Formula, Symmetry, Case, Functional, Remark, Isotropic hyperfine parameter A_iso of ¹⁴N [MHz], Dipolar hyperfine coupling T of ¹⁴N (A∥ = A_iso + 2T) [MHz]
wurtzite AlN, "P63mc, hexagonal", "V_N-Ca_Al associate, charge +1, spin 1/2, about Cs symmetry, nucleus: N with 4 Al at 1.82 to 1.90 Å, 1.82 Å from the atom with the most spin, mean of 2 alike", r2SCAN on HSE06 geometries, in a test radical the isotropic part was over 25% off the all-electron value, 7.43, 1.81